Calculated properties

TaWSe₂Te₂ (space group P3m1), biaxial ε_∥ = +0.5%, (0001) plane by r²SCAN+rVV10 => ε_⊥ (normal to the (0001) plane) -0.203 %
MgCdHg₄Te₆ (magnesium cadmium mercury telluride) (space group P3m1), biaxial ε_∥ = +1%, (0001) plane by DFT (r2SCAN) => ε_⊥ (normal to the (0001) plane) -0.764 %